PBEsol gives Zn-for-Ni substitution at the (110) twin boundary of MnP-structure NiSi (areal solute density 1.47 atoms/nm²) (remark: not checked against measurements) an E_seg at the most stable site vs. the same site type in bulk NiSi (negative if bound) of -0.50 eV.